First-principles data

## IrAl [Pm-3m], I trapped at a vacancy of Ir
RPBE on rescaled r2SCAN geometries results
remark: not checked against measurements; the real crystal is probably full of vacancies, unlike this ideal one; the small cell strains the interstitial, raising its energy
log10 of the vacancies per host atom needed to trap half of the I (100 °C): -77.6
log10 of the vacancies per host atom needed to trap half of the I (400 °C): -42.9
log10 of the vacancies per host atom needed to trap half of the I (800 °C): -26.8